Within r2SCAN, the lutetium sulfide LuS2 (space group Immm) is found to have a net magnetization of 0.00 μB per atom.
Within HSE06, the calcium molybdenum oxide CaMo2O7 (space group P21) is found to have a net magnetization of 0.00 μB per atom.
the zinc platinum tin oxide Zn2Pt2SnO8 (space group P43212) was studied in r2SCAN, where its net magnetization equals 0.00 μB per atom.
Within r2SCAN, HfTa11C6 (space group P31m) is found to have a net magnetization of 0.00 μB per atom.
ScBeCF (space group R-3m) was studied in rev-vdW-DF2, where its net magnetization equals 0.00 μB per atom.
Within r²SCAN+rVV10, LiIn2GeAs (space group R3m) is found to have a net magnetization of 0.00 μB per atom.
Within r²SCANh, the lutetium gold scandium sulfide LuAu2ScS4 (space group Pmc21) is found to have a net magnetization of 0.00 μB per atom.
the vanadium boride V3B4 (space group P-4m2) was studied in r2SCAN, where its net magnetization equals 0.00 μB per atom.